wurtzite AlN, S–vacancy complex (SN–VAl), charge -1, spin 1/2, about C1 symmetry, nucleus: Al with 3 N at 1.86 to 1.88 Å and 1 S at 2.23 Å, 5.16 Å from the atom with the most spin by HSE06 (remark: rough, as it's sensitive to the k-mesh; the isotropic part lacks core polarization) → a$_{iso}$(²⁷Al) 3.14 MHz, ²⁷Al anisotropic hyperfine constant b (A∥ = a + 2b) 1.53 MHz
4H-SiC, pair made of a vanadium-for-Si substitution and H at an interstitial site, 4H polytype, charge +1, spin 1/2, on the quasi-cubic site of Si, about C1 symmetry, nucleus: C with 3 Si at 1.86 Å and 1 V at 1.98 Å, 1.98 Å from the atom with the most spin by r2SCAN on HSE06 geometries (remark: in a test radical the isotropic part was over 25% off the all-electron value) → carbon-13 contact hyperfine coupling -6.57 MHz, dipolar ¹³C hyperfine coupling constant T (A∥ = a$_{iso}$ + 2T) 4.06 MHz
a-In–Ga–Zn–O with cation ratio In:Ga:Zn = 1:1:4, O atom (bonded to 1 In, 1 Ga and 1 Zn at 1.84 to 2.01 Å), defect-free, quenched sample 6 by LAK on r2SCAN geometries (remark: such values missed their lab check; a learned potential made the glass; the sign means little, as η is near 1) → nuclear quadrupole coupling constant C_Q of ¹⁷O -4.65 MHz
transition state of the gas-phase reaction Ru(cyclo[CHCHCHCHN])(EtCp) + Si(OH)3(Si(OH)3) → Ru(Si(OH)3)(EtCp) + Si(OH)3(cyclo[NCHCHCHCH]), singlet path; second reactant: a molecular model of an oxygen vacancy, which is an Si-Si bond; surface modeled: silica by ωB97X-D3(BJ) (remark: another of the model's groups binds in the highest saddle, which may lie too low) → interatomic distance R(Si-N) of the incipient bond 2.16 Å, MBO of the forming Si–N bond 0.34
PtSi (space group Pnma), free-standing 0.98 nm diameter [100] nanowire, 28 atoms per repeat, as Pt14Si14, 300 K, current along the wire by RPBE on rescaled r2SCAN geometries (remark: not checked against measurements; partly reconstructed from the ideal cut) → conductance in the ballistic limit 3.09 G₀, conductance per unit cross-section in the ballistic limit 0.311 ×10¹⁵ S/m², ballistic conductance per area normalized to the bulk value 0.717, σ/σ$_{bulk}$ (same constant τ) 0.399
Nb$_{4}$N$_{3}$ (space group I4/mmm), Mg-for-Nb substitution (MgNb), the lowest of the inequivalent sites, rich limits set by the pure elements or spontaneous vacancies, ignoring other compounds by optB86b-vdW on r2SCAN geometries (remark: not checked against measurements) → dissolution energy of Mg from bulk Mg (Nb-rich) 0.32 eV, dissolution energy of Mg from bulk Mg (N-rich) -1.69 eV
clean C54-TiSi$_{2}$(001), N atom (bonded to 2 C and Hf) of intact adsorbed HfCp(NMe2)3, coverage 0.64 per nm² by r2SCAN ΔSCF on r2SCAN+rVV10 geometries (remark: not checked against measurements; the thin slab distorts; the surface is metastable, as it has a lower form; partly dissociated, with a bond stretched by over 18%; at best metastable, as a reacted form is lower; the hole is probably overscreened in this small cell; a charge-transfer final state, so the main line may lie higher) → core-level N 1s binding-energy shift (relative to N bonded to 2 C and Hf in gaseous HfCp(NMe2)3, a mean over 3 such atoms, after adding the adsorbate-free surface's work function) -1.01 eV, final-state (screening) part of the N 1s shift (relative to N bonded to 2 C and Hf in gaseous HfCp(NMe2)3, a mean over 3 such atoms, after adding the adsorbate-free surface's work function) -1.68 eV
monoclinic HfO$_{2}$ (space group P2$_{1}$/c), F–Nb complex (FO–NbHf), charge 0, spin 1, on the O site with 3 Hf at a mean 2.08 Å, about C1 symmetry, nucleus: Hf with 7 O at 2.04 to 2.26 Å, 3.33 Å from the atom with the most spin by HSE06 (remark: hardly checked against measurements for such a metal; the isotropic part lacks core polarization) → isotropic hyperfine coupling constant of ¹⁷⁷Hf 3.53 MHz, ¹⁷⁷Hf anisotropic hyperfine parameter b (A∥ = a + 2b) -0.10 MHz
Ta$_{3}$N$_{5}$ with an amorphous structure, reaction Ta-N + H2S → Ta-SH + H-N of one molecule with one Ta-N bond, at one 2.01 Å bond picked for a low transition state and as typical, with the attacked Ta bonded to 5 N, and the leaving N to 3 Ta at angles of 101° and 141° to the bond by r2SCAN+rVV10 (remark: this method missed its lab check on reaction energies; a learned potential made the glass; other bonds change too; the search is unsure in glasses with a metal; the molecule falls apart with no barrier; the attacked bond doesn't fully break; includes a lasting rearrangement of the glass) → energy of the product minus that of the free molecule plus the empty glass 0.05 eV
Ge in place of Ga at the 180° domain wall on (21-30) in wurtzite GaN, an IDB* with a kink every 2½ cells, whose step moves those kinks, charge +1, one defect per 87 Å² of wall by LDA on r2SCAN+rVV10 geometries (remark: not checked against measurements; uncorrected for its images' field, which can attract the wall) → binding energy between defect and domain wall, E$_{b}$ > 0 for attraction 0.102 eV, magnitude of the defect energy difference between the two domains 0.000 eV
the reaction Co(CH2CHCH2)(CO)3* + H* → Co(CO)3* + CH3CHCH2* on Co/Si-terminated CoSi(100) precovered with 15.4 H per nm², 1.56 nm² cell by harmonic transition-state theory on r2SCAN+rVV10//rev-vdW-DF2 (remark: the same calculation in rev-vdW-DF2 missed its lab check on clean surfaces' barriers; an adsorbed state may be short-lived; the barrier may be too low, as DFT didn't follow the whole path; only an estimate, as no saddle converged; the slab's lower magnetic state isn't used; may be too fast, as any rise to the separated fragments isn't counted; further bonds break past the saddle) → log10 of the forward rate constant in s⁻¹ at 200 °C, per site at unit coverages 2.9, log10 of the forward rate constant in s⁻¹ at 300 °C, per site at unit coverages 5.1, log10 of the forward rate constant in s⁻¹ at 400 °C, per site at unit coverages 6.6
alpha-cristobalite SiO$_{2}$ (101) surface carrying 4.9 × 10¹⁴ single silanols/cm², band of the O-H stretch of hydrogen-bonded OH bonded to Si (one mode per cell) at the reacting site after the step O-HfBr3* + H2S → O-HfBr2(SH)* + HBr (earlier: HfBr4 binds at O-H and loses Br as HBr), 1.6 nm² cell by r2SCAN+rVV10 (remark: such values missed their lab check in r2SCAN+rVV10; the product may have lower forms; rough for a hydrogen-bonded group) → band position with Morse anharmonic correction 3149 cm-1
homogeneous gas reaction in which Hf(CH3O)4 and AlCl3 swap ligands to yield Hf(CH3O)3Cl and Al(CH3O)Cl2 by PW6B95-D3(BJ)//ωB97X-D3(BJ) (remark: not checked against measurements) → Δ$_{r}$H(298 K) -21.8 kJ/mol
amorphous Ga-Zn oxide (Ga:Zn = 1:5), Zn atom (bonded to 4 O; 3.48 Å from the defect) at interstitial H (charge +1; as a hydroxyl; nearest metals Ga at 2.4 Å, Zn at 2.4 Å, Zn at 2.5 Å, Ga at 2.6 Å and Zn at 2.7 Å) by LAK on r2SCAN geometries (remark: such values missed their lab check; a learned potential made the glass; the sign means little, as η is near 1) → ⁶⁷Zn NQCC (C_Q) 18.8 MHz
MgO (space group Fm-3m), F on O's site next to Sc on Mg's site, charge 0, spin 1, about Cs symmetry, nucleus: Sc with 5 O at 2.19 to 2.26 Å and 1 F at 2.34 Å, part of the defect and with the most spin by HSE06 (remark: transition-metal guests' couplings missed their lab check; the ground state is unsure; the orbital term is left out, and may be large) → smallest-magnitude principal value of the ⁴⁵Sc hyperfine tensor 37.4 MHz, intermediate-magnitude principal value of the ⁴⁵Sc hyperfine tensor 83.2 MHz, largest-magnitude principal value of the ⁴⁵Sc hyperfine tensor 106 MHz, ⁴⁵Sc contact hyperfine coupling due to core spin polarization -78.4 MHz
complex of an O vacancy and 2 substitutional La (replacing 2 neighboring Hf) close to the amorphous HfO$_{2}$/amorphous SiO$_{2}$ interface, 2.7 Å into the amorphous HfO2 from interface 1 by HISS (remark: one site in one model; a metastable level in HSE06; includes a wider rearrangement of the stack; the same calculation in HSE06 missed its lab check) → (+1/0) charge transition level above the VBM of amorphous HfO$_{2}$ 1.25 eV
reaction NiCp(NO)* → Ni(cyclo[CCHCHCHCH])(NO)* + H* on Ni-terminated δ-Ni2Si(100) (axes b < a < c) precovered with 7.6 H per nm², 1.05 nm² cell by harmonic transition-state theory on rev-vdW-DF2 (remark: this method missed its lab check on clean surfaces' barriers; the layer rearranges into a higher form than its reference, and a lower one may exist; the barrier may be too high, as the path starts above the reactants' lowest state; may be too fast, as any rise to the separated fragments isn't counted) → log₁₀ of the forward rate constant k$_{f}$ (s⁻¹) at 200 °C -3.2, log₁₀ of the forward rate constant k$_{f}$ (s⁻¹) at 300 °C -0.2, log₁₀ of the forward rate constant k$_{f}$ (s⁻¹) at 400 °C 1.9
wurtzite GaN, Mn–Zn complex (MnGa–ZnGa), charge 0, spin 3/2, about Cs symmetry, nucleus: Ga with 4 N at 1.93 to 1.97 Å, 3.17 Å from the atom with the most spin, mean of 2 alike by r2SCAN on HSE06 geometries → ⁶⁹Ga quadrupole coupling constant 10.6 MHz, site spin magnetisation (Voronoi-cell integration) 0.014 electrons
monoclinic ZrO2 (space group P21/c), C on O's site next to Ti on Zr's site, charge +1, spin 1/2, on the O site with 3 Zr at a mean 2.09 Å, about C1 symmetry, nucleus: O with 3 Zr at 2.04 to 2.15 Å, 2.85 Å from the atom with the most spin by r2SCAN on HSE06 geometries (remark: this charge is never the stable one; in a test radical the isotropic part was over 25% off the all-electron value) → ¹⁷O Fermi contact term -16.2 MHz, anisotropic ¹⁷O hyperfine coupling constant b (A∥ = a + 2b) -4.64 MHz
Ru(CH3)Cp(CO)2 adsorbed on Ru(0001) precovered with 7.5 NH per nm², 1.59 nm² cell by rev-vdW-DF2 (remark: this method missed its lab check on clean surfaces; it may split as it lands; the layer has a lower arrangement that the search missed) → change in E$_{ads}$ with respect to the pristine surface (positive = less strongly bound) 0.65 eV
gas-phase protolysis Ru(Me-amd)2(CO)2 + (CH3)2NNH2 → Ru(CH3N(CH3)NH)(Me-amd)(CO)2 + HMe-amd, HMe-amd: N,N'-dimethylacetamidine, Me-amd: N,N'-dimethylacetamidinate by ωB97X-D3(BJ) → length of the reacting Ru–N bond in the first reactant 2.09 Å, Mayer bond order of the reacting Ru-N bond in the first reactant 1.02, Hirshfeld charge q_Ru in reactant 1 0.42 e, second reactant's reacting H–N bond length 1.01 Å, Mayer bond order of the reacting H-N bond in the second reactant 0.99
the reaction MoH2Cp2* → MoH2(cyclo[CCHCHCHCH])(Cp)* + H* on Mo(110) precovered with 4.6 NH per nm², 1.75 nm² cell by harmonic transition-state theory on optB88-vdW//rev-vdW-DF2 (remark: the same calculation in rev-vdW-DF2 missed its lab check on clean surfaces' barriers; an adsorbate's ring lies on the surface, and has nearly left its metal; the barrier may be too high, as the path starts above the reactants' lowest state; may be too fast, as any rise to the separated fragments isn't counted) → log₁₀ of the forward rate constant k$_{f}$ (s⁻¹) at 200 °C 0.9, log₁₀ of the forward rate constant k$_{f}$ (s⁻¹) at 300 °C 3.1, log₁₀ of the forward rate constant k$_{f}$ (s⁻¹) at 400 °C 4.7
CaF$_{2}$ (space group Fm$\bar{3}$m), Ga at an interstitial site ($\mathrm{Ga_{i}}$), in the lowest form on its migration path by HSE06 (remark: a rival form or path lies close; not checked against measurements) → elastic dipole P at charge +1, Fermi level at the valence band maximum, with P$_{ij}$ = P δ$_{ij}$ (positive for expansion of the host) 11.2 eV
near-surface diffusion of F away from the bulk in Ni/Si-terminated NiSi(111), axes b < a < c, the most weakly bound atom of an adsorbed layer of 5.2 F atoms/nm² (4 per cell), with the others left on the surface, from its most stable site up to 2.15 Å deep to that on the surface by BEEF-vdW + harmonic transition-state theory on rescaled rev-vdW-DF2 geometries and vibrations (remark: not checked against measurements; metastable, as a structure with another adatom moved lies lower; a whole plane shifted sideways, so it may depend on the slab's size; the saddle leads to a state with another adatom moved) → decimal logarithm of the rate constant k in reciprocal seconds at 200 °C 10.5, decimal logarithm of the rate constant k in reciprocal seconds at 300 °C 10.9, decimal logarithm of the rate constant k in reciprocal seconds at 400 °C 11.2